Computed values

AuAl2Bi2 (space group C2/c), -1% uniaxial strain along [001] by PBEsol -> atomic volume 23 Å3/atom